Simulation summary

Compound; Space group; Case; Functional; Remark; ²⁹Si a_iso [MHz]; Axial spin-dipolar term b of the ²⁹Si A-tensor (A∥ = a_iso + 2b) [MHz]
diamond cubic Si; Fd-3m; In on Si's site next to Sn on Si's site, charge 0, spin 1/2, about C3v symmetry, nucleus: Si with 4 Si at 2.34 to 2.36 Å, 6.14 Å from the atom with the most spin, mean of 3 alike; HSE06; the isotropic part lacks core polarization; -8.15; -3.80
4H-SiC; -; complex of a substitutional P impurity at the Si site and a Si vacancy (P_Si–V_Si), 4H polytype, charge -2, spin 1/2, on the hexagonal site of Si and the quasi-cubic site of Si, about C1 symmetry, nucleus: Si with 4 C at 1.83 to 1.91 Å, 1.83 Å from the atom with the most spin, the lower in isotropic coupling's size of 2 such; r2SCAN on HSE06 geometries; the isotropic part lacks core polarization; 29.2; 0.55
β-Si3N4; P63/m, No. 176; complex of a substitutional Ti impurity at the Si site and H at an interstitial site (Ti_Si–H_i), charge 0, spin 1/2, about Cs symmetry, nucleus: Si with 4 N at 1.69 to 1.76 Å, 2.96 Å from the atom with the most spin, mean of 2 alike; DD-PBE0 on HSE06 geometries; the isotropic part lacks core polarization; -4.78; 0.38